Simulation summary

- a-SiO2 (4.1 OH/nm²), reaction O-[C6H15Si]* + MoCl5 → O-MoCl4* + [C6H15Si]Cl at a full inhibitor layer of butyl(dimethylamino)dimethylsilane (bound by SiMe2(nBu)(NMe2) + H* → SiC6H15* + C2H7N; 2.1 per nm²), less one molecule per cell,, 1.45 nm² cell: r²SCAN+rVV10 (remark: one patch of a glass that a learned potential made; the slab has a lower form) transition-state Bader charge of the reacting O atom -1.48 e, transition-state Bader charge of the reacting Si atom 2.88 e, transition-state Bader charge of the reacting Mo atom 2.18 e, transition-state Bader charge of the reacting Cl atom -0.56 e